Computed values

r2SCAN gives the 9 non-hydroxyl O atoms (those within 4 Å of the defect) at interstitial H (charge +1; as a hydroxyl; nearest metals Zn at 2.4 Å, Zn at 2.5 Å, In at 2.7 Å, Ga at 3.5 Å and In at 3.6 Å) in low-density amorphous InGaZnO4 (5.24 g/cm³) (remark: not checked against measurements; a learned potential made the glass; without the cell's charged background, about 0.2 eV higher per unit of positive charge) a mean O 1s ΔBE (initial state, same atoms, defective minus defect-free) of 0.20 eV.
r2SCAN predicts that the 11 non-hydroxyl O atoms (those within 4 Å of the defect) at interstitial H (charge -1; as a hydroxyl; nearest metals Ga at 2.4 Å, Zn at 2.5 Å, In at 3.1 Å, Ga at 3.4 Å and Zn at 3.7 Å) in amorphous In-Ga-Zn oxide (In:Ga:Zn = 1:3:2) (remark: not checked against measurements; a learned potential made the glass; it may ionize in a larger cell; metals trap two of the electrons, and in HSE06 such forms are almost never as stable as charge +1; without the cell's charged background, about 0.2 eV higher per unit of positive charge) has a mean O 1s ΔBE (initial state, same atoms, defective minus defect-free) of -0.03 eV.
r2SCAN predicts that the 13 O atoms (those within 4 Å of the defect) at an O vacancy (charge +2; the missing O was bonded to 2 In and 2 Zn; nearest metals In at 2.0 Å, Zn at 2.4 Å, In at 2.7 Å, Zn at 2.8 Å and In at 3.4 Å) in amorphous In-Ga-Zn-O (In:Ga:Zn = 4:1:1) (remark: not checked against measurements; a learned potential made the glass; includes a lasting rearrangement of the glass; without the cell's charged background, about 0.2 eV higher per unit of positive charge) has a mean O 1s ΔBE (initial state, same atoms, defective minus defect-free) of 0.21 eV.